Computed values

- fluorinated Y2O3(111) surface of the bixbyite phase at a F coverage of 3.1 nm⁻², reaction Y* + 3 F* + 2 HCOOH(g) → Y vacancy + YF(HCOO)2(g) + 2 HF(g) at a top Y atom (originally bonded to 3 O and 3 F), simulation cell with a 1.94 nm² cross-section parallel to the surface: HSE06-D3(BJ)//r2SCAN+rVV10 (remark: r2SCAN+rVV10 missed its lab check on which materials etch) overall ΔE per removed atom 7.93 eV
- fluorinated In2O3(111) surface of the bixbyite phase at a F coverage of 3.4 nm⁻², reaction In* + 3 F* + 2 H2O(g) → In vacancy + InF(OH)2(g) + 2 HF(g) at a top In atom (originally bonded to 3 O and 3 F), simulation cell with a 1.78 nm² cross-section parallel to the surface: rev-vdW-DF2//r2SCAN+rVV10 (remark: r2SCAN+rVV10 missed its lab check on which materials etch) overall ΔE per removed atom 5.98 eV
- fivefold site of GaF3(01-12), reaction Ga* + 3 F* + 2 H2(g) → Ga vacancy + GaH2F(g) + 2 HF(g) at a top Ga atom (originally bonded to 5 F), simulation cell with a 2.01 nm² cross-section parallel to the surface: ωB97M-V//r2SCAN+rVV10 (remark: r2SCAN+rVV10 missed its lab check on which materials etch) overall ΔE per removed atom 5.40 eV
- bulk solid phase of CuCl2 [C2/m], etch reaction CuCl2(s) + 2 PF3(g) → CuCl2(PF3)2(g): HSE06-D3(BJ)//r2SCAN+rVV10 (remark: only r2SCAN+rVV10 has a lab check's verdict) overall ΔE per removed atom 0.97 eV